Within B3LYP-D4/C-PCM with no outer waters, aqueous [Ru(C3H5NO2S)(H2O)3]⁺ (octahedral, doublet, ligand bound by 1 amine N, 1 carboxyl O and 1 thiol S; ligand, in any protonation state: L-cysteinate) is found to have a length of the bond between Ru and the carboxyl O of the ligand of 2.042 Å, a bond length d(Ru–N) to the amine donor of 2.074 Å, a bond length from Ru to the ligand's thiol S of 2.243 Å, a shortest Ru–O_w bond distance of 2.139 Å and a largest Ru–O_w bond distance of 2.183 Å.